First-principles data

We ran r2SCAN molecular dynamics on the nitrogen recoil atom in Si₃N₄ (β-Si₃N₄ structure, on a threefold axis, 3-fold coordinated by Si, 182-atom supercell at 0 K, PKA direction [-0.96 1 -0.04 0.97], 15° from the nearest bond direction, impact parameter 0.5 Å with the Si atom 1.7 Å ahead) and found that its maximum PKA displacement at a recoil energy of 35.7 eV is 1.90 Å, its maximum PKA displacement at a recoil energy of 39.1 eV is 2.33 Å and its maximum PKA displacement at a recoil energy of 42.8 eV is 3.01 Å.